According to HSE, the (010) surface of GaAlBAs3 [Cm] (9.4 Å film) has a valence band maximum below the vacuum level of 5.50 eV.

According to r²SCAN, Sr3MgIn [Cmcm] has a mean atomic volume of 38.8 A^3/atom.

According to GGA-PBEsol, the (110) face of SrCa2Au3 [P4/mmm] (12.9 Å film) has an E_surf of 0.68 J/m2.

At the HSE level, nickel substituting for cadmium (Ni_Cd) in monteponite (CdO) (1 in 16) (remark: doubtful: the average over energy may be far from the value at the Fermi level itself, and can even change the other way) shows a density of states N(E) averaged over approximately EF ± 0.4 eV of 0.012 states/eV per atom.

At the r²SCAN level, Mo4Rh8CoNi3 [Cm] shows an average distance from Co to its 12 nearest neighbors of 2.654 angstrom and an average distance from Ni to its 12 nearest neighbors of 2.655 angstrom.

According to HSE, the (100) face of YZnRhGe2 [I-4m2] (6.0 Å film) (remark: doubtful: it includes the strain energy of another functional's geometry) has an E_surf of 1.48 J/m2.

At the r²SCAN level, a (100) thin film of Sc2Se (about 7 Å thick, with Lu for the outermost Sc) shows a WF of 3.38 eV.

According to HSE, the (010) face of ZnAl3 [C2/m] (7.0 Å film) has a density of states N(E) averaged over approximately EF ± 0.2 eV of 0.365 states/eV per atom.

At the PET-OMat-S (machine-learned potential) level, a neutral missing tungsten atom (v_W) (next to 1 Mo and 7 W) in W4Mo3 [R3m] (28-atom cell, Mo-rich) shows an energy of formation of 3.29 eV.

According to r²SCAN, cadmium substituting for yttrium (Cd_Y) in 2H-YCuO2 (1 in 8) has an a-axis lattice constant of 3.513 angstrom, a c-axis lattice parameter of 11.43 angstrom, a ⟨d⟩ from the doped site to its 6 NNs of 2.348 angstrom and a ΔV_atom/V_atom of -0.263 %.

At the GW (G0W0 from HSE06) level, Li2SiF6 [P321] shows a calculated band-gap energy of 13.84 eV.

At the GGA-PBEsol level, a (0001) thin film of Rh2Pd3 (about 11 Å thick ({111} on the underlying cubic axes), with Co for the outermost Rh) shows a calculated band-gap energy of 0.00 eV.

At the GGA-PBEsol level, ruthenium substituting for cobalt (Ru_Co) in CoPtGe2 [P2_1/m] (1 in 8) shows a density of states N(E) averaged over approximately EF ± 0.4 eV of 0.356 states/eV per atom.

According to r²SCAN, Ba2Al2P2O [I4/mmm] has a density of states N(E) averaged over approximately EF ± 0.4 eV of 0.358 states/eV per atom.

At the HSE level, the (11-20) face of MgV4AlC2 [P-6m2] (4.4 Å film) (remark: doubtful: it includes the strain energy of another functional's geometry) shows an E_surf of 2.45 J/m2.

At the mBEEF level, chromium substituting for vanadium (Cr_V) in A15 V3Si [Pm-3n] (16.7% Cr) shows a density of states N(E) averaged over approximately EF ± 0.4 eV of 1.086 states/eV per atom.